At the CCSD(T)//PBE0-D3(BJ) level, the gas-phase reaction InMe2(tBu) → InHMe2 + Me2C=CH2 (remark: not checked against measurements) shows an enthalpy of activation at 298 K (one step) of 154.5 kJ mol⁻¹.

According to PBEsol on r2SCAN+rVV10 geometries, the layered Ruddlesden-Popper perovskite Ca<sub>2</sub>TiO<sub>4</sub> (epitaxial (001) film at +2% misfit strain, P42/ncm symmetry, axes referred to the undistorted Ruddlesden-Popper cell, a ≤ b) (remark: this method missed its lab check) has an optical relative permittivity parallel to a of 5.12, a relative permittivity at optical frequencies for E ∥ b of 5.12 and a high-frequency dielectric constant along c of 4.81.

According to ωB97M-V without VV10//ωB97X-D3(BJ), gaseous SiH(OMe)2 (name: hydridodimethoxosilicon) (remark: not checked against measurements) has an orientationally averaged static electronic polarizability of 9.71 Å^3.

According to RPBE//rev-vdW-DF2, IrF<sub>6</sub>* → IrF<sub>5</sub>* + F* on Ir(111) already carrying 7.8 × 10¹⁴ Si adatoms/cm² (in-plane cell area 1.03 nm²) (remark: the surface itself rearranges; further bonds break past the saddle) has an energy of the activated complex relative to the reactant in the gas phase of -3.51 eV.

At the transition-state theory on r2SCAN+rVV10 level, bis(cyclopentadienyl)ruthenium adsorbed on a full inhibitor layer of butanethiol (bound by BuSH → C4H9S* + ½ H2; 5.6 per nm²) on bare TiN(100) slab (surface cell area 1.78 nm², p = 10 Pa) (remark: not checked against measurements; the reference layer relaxed to a lower form; with estimated vibrations) shows a log10 of the equilibrium fractional coverage by the intact molecule at 250 °C, ignoring reactions of -8.8.

According to rev-vdW-DF2//r2SCAN+rVV10, the reaction Hf(NMe2)4 → C8H23HfN4* + H* (by C-H scission, with the H going to the surface's O; Hf(NMe2)4 = tetrakis(dimethylamido)hafnium) on Mo(110)-(2×1)-O (0.5 ML, threefold hollow sites) (A = 1.12 nm² per cell) (remark: not checked against measurements; other bonds change too) has a reaction energy from the separated reactants to the adsorbed products of -1.94 eV.

According to RPBE//rev-vdW-DF2, Si/Ti-terminated Ti<sub>5</sub>Si<sub>3</sub>(0001) with adsorbed CH<sub>3</sub>NCH (remark: the same calculation in rev-vdW-DF2 missed its lab check; its magnetic state may differ from rev-vdW-DF2's; the program warned about an electronic state) has a ΔE<sub>f</sub> (vs. CH<sub>4</sub>(g), NH<sub>3</sub>(g), H<sub>2</sub>(g)) of 1.47 eV.

At the HSE06 on r2SCAN+rVV10 geometries level, polar orthorhombic (Pca21) Hf<sub>0.5</sub>Zr<sub>0.5</sub>O<sub>2</sub> with Ge on 6.25% of the cation sites ((001) film, 0% biaxial strain, Hf<sub>15</sub>Zr<sub>15</sub>Ge<sub>2</sub>O<sub>64</sub> SQS cell, homogeneous polarization switching with polar and spacer layers interchanged) (remark: not checked against measurements) shows a switching barrier E<sub>b</sub> of 29.8 meV per formula unit.

According to detailed balance with unit sticking on rev-vdW-DF2, C2H2 adsorbed on Al/Ir-terminated IrAl(110) (remark: this method missed its lab check on binding energies) has a log10 of the desorption rate constant in s⁻¹ at 200 °C of -11.4, a log10 of the desorption rate constant in s⁻¹ at 300 °C of -6.5 and a log10 of the desorption rate constant in s⁻¹ at 400 °C of -3.0.

At the PBEsol ΔSCF on r2SCAN geometries level, a pair made of H in an interstitial position and C on the N site in aluminum nitride (AlN) (charge 0, atom: N with 4 Al at 1.87 to 1.89 Å, 3.2 Å from the defect) (remark: such values missed their lab check) shows a N 1s core-level shift relative to the perfect crystal of -0.04 eV.

At the optB88-vdW//rev-vdW-DF2 level, Si-terminated TiSi(210) (lattice constants b < c < a) with adsorbed TiCl (remark: the same calculation in rev-vdW-DF2 missed its lab check) shows a formation energy referenced to solid Ti and gas-phase HCl and H<sub>2</sub> of -1.47 eV.

According to ωB97X-D3(BJ), an intermediate in the gas-phase ligand-exchange reaction TiF<sub>4</sub> + Al(C<sub>2</sub>H<sub>5</sub>)<sub>3</sub> → Ti(C<sub>2</sub>H<sub>5</sub>)F<sub>3</sub> + Al(C<sub>2</sub>H<sub>5</sub>)<sub>2</sub>F (singlet state, old and new bonds both present) has an entropy difference ΔS vs. free reactants (298 K, 1 bar) of -176.8 J/(mol K) and a sum of Hirshfeld atomic charges Σq over the fragment from reactant 1 of -0.18 e.

According to RPBE//r2SCAN+rVV10, the reaction N-H* + GaMe3 → N-GaMe2* + CH4 (first ligand exchange) on 2×1-reconstructed silicon (100) surface with each dimer capped by one NH<sub>2</sub> and one H, every NH<sub>2</sub> at the same end along the row (in-plane supercell area of 1.18 nm²) (remark: not checked against measurements) has an E<sub>ads</sub> before reaction (negative = bound) of 0.06 eV, a ΔE from infinitely separated reactants to infinitely separated products of -0.82 eV, an E(adsorbed products before desorption) − E(separated reactants) of -0.74 eV and a desorption energy of the gas-phase product of -0.08 eV.

At the LAK on r2SCAN geometries level, a Zn atom (neighbours O at 1.86, 1.93 and 1.95 Å; nearest metal Ga at 2.91 Å; 3.51 Å from the defect) at interstitial H (charge +1; as a hydroxyl; nearest metals Ga at 2.4 Å, Ga at 2.5 Å, Ga at 2.5 Å, Ga at 2.7 Å and In at 3.2 Å) in amorphous In-Ga-Zn-O (In:Ga:Zn = 1:3:2) (remark: such values missed their lab check; a learned potential made the glass) shows a ⁶⁷Zn C_Q of 50.9 MHz and an EFG asymmetry parameter η of 0.38.

At the transition-state theory on HSE06-D3(BJ)//r2SCAN+rVV10 level, the etch step (*N)2SiF2 + HF(g) → (*N)SiF3 + *NH (HF breaking the Si-N back bond, with a neighbouring group of the surface as the proton's relay; once the site has reacted with 1 HF; the site also has a dative bond to *NH) on amorphous Si3N4 with 4.3 NH2 and 4.3 NH per nm² (at the Si that starts bonded to F at 1.64, F at 1.68, N at 1.86, N at 1.96 and N at 1.97 Å, whose 1.86 Å bond breaks, 1.16 nm² cell) (remark: r2SCAN+rVV10 missed its lab check on barriers; its edge-sharing tetrahedra may be unusually reactive; one patch of a glass that a learned potential made; one site of one small amorphous model; the surface is metastable, as it has a lower form) shows a log10 of the reaction rate per free site in s⁻¹ from the gas phase at 1 Torr and 250 °C of -1.7, a log10 of the reaction rate per free site in s⁻¹ from the gas phase at 1 Torr and 600 °C of 0.0, a log10 of the forward rate constant (s⁻¹) at 25 °C, starting from the adsorbed reactant of -9.6, a log10 of the forward rate constant (s⁻¹) at 250 °C, starting from the adsorbed reactant of 0.0 and a log10 of the forward rate constant (s⁻¹) at 600 °C, starting from the adsorbed reactant of 5.1.

At the CCSD(T)//PBE0-D3(BJ) level, the gas-phase reaction [TiI4]2 → 2 TiI4 (remark: not checked against measurements; the dimer is a loose pair) shows a dissociation enthalpy ΔH at 298 K of 24.2 kJ mol⁻¹.

At the optB88-vdW//r2SCAN+rVV10 level, tricarbonyl(trimethylenemethane)ruthenium adsorbed on a full inhibitor layer of ethanethiol (bound by EtSH → C2H5S* + ½ H2; 6.1 per nm²) on bare Cu(111) (1.48 nm² cell) (remark: not checked against measurements) shows an energy change on adsorption of the intact molecule (negative if bound) of -0.41 eV.

At the r2SCAN ΔSCF on r2SCAN+rVV10 geometries level, a Cl atom (bonded to Hf) of intact adsorbed HfCl4 on bare (111)-oriented rhodium surface (θ = 1.01 nm⁻²) (remark: its lab check passed, but had no case like this) shows a BE(Cl 2p3/2) relative to the Fermi edge with single-line experimental calibration of 198.11 eV.

According to PBE0-D3(BJ)//ωB97X-D3(BJ), the post-reactive complex for Al(CH<sub>3</sub>)<sub>2</sub>Cl + SiH<sub>4</sub> → Al(SiH<sub>3</sub>)(CH<sub>3</sub>)<sub>2</sub> + HCl (silylation, gas phase) (S = 0) (remark: not checked against measurements) has a H − H(separated reactants) at 298 K of 131.2 kJ mol⁻¹.

According to rev-vdW-DF2, the Sc(N(CH<sub>3</sub>)<sub>2</sub>) surface species on Al<sub>3</sub>Sc(111) whose outermost layer consists of Al and Sc atoms has a shortest adsorbate-to-substrate Sc–Al bond distance of 2.72 angstrom, a shortest Sc(adsorbate)–Sc(surface) bond length of 3.27 angstrom, a shortest adsorbate-to-substrate N–Sc bond distance of 2.25 angstrom, an internal Sc-C bond length of the adsorbate of 2.64 angstrom, an internal C-H bond length of the adsorbate of 1.14 angstrom and an internal Sc-N bond length of the adsorbate of 2.16 angstrom.

At the r2SCAN+rVV10 level, Pca2_1 Hf<sub>0.5</sub>Zr<sub>0.5</sub>O<sub>2</sub>:Si with 6.25% Si on the cation sublattice and 1.56% uncompensated O vacancies on the O sublattice (σ = 0, Hf<sub>15</sub>Zr<sub>15</sub>Si<sub>2</sub>O<sub>63</sub> SQS (one configuration), monodomain, direction 1 = longest axis, direction 3 = +P defined from the fluorite structure) (remark: not checked against measurements) shows an effective d33,f of a film clamped by its substrate, along c of -4.74 pm/V.

According to LDA on r2SCAN geometries, the three-layer (111) twin lamella in beryllium selenide (BeSe) (F-43m) (for the two interfaces together) has a potential energy offset for electrons across the fault, cation-face side minus anion-face side of -0.022 eV.

At the harmonic transition-state theory on optB88-vdW//rev-vdW-DF2 level, bond cleavage in Mo(NH<sub>2</sub>)Cl<sub>2</sub>* yielding Mo(NH)Cl<sub>2</sub>* and H* on the Mo/N-terminated (001) facet of β-phase Mo<sub>2</sub>N (remark: the same calculation in rev-vdW-DF2 missed its lab check on barriers) shows a log₁₀ of the forward rate constant k<sub>f</sub> (s⁻¹) at 200 °C of -1.8, a log₁₀ of the forward rate constant k<sub>f</sub> (s⁻¹) at 300 °C of 0.9, a log₁₀ of the forward rate constant k<sub>f</sub> (s⁻¹) at 400 °C of 2.8 and a log10 of the reverse rate coefficient in s⁻¹ per surface site at 300 °C, for unit coverages of the reacting species of -0.2.

At the rev-vdW-DF2 level, the reaction CH2CH* → CH2* + CH* on Si-terminated ZrSi2(021) (axes c < a < b) (remark: this method missed its lab check) shows a barrier height from the adsorbed reactant to the transition state of 0.94 eV.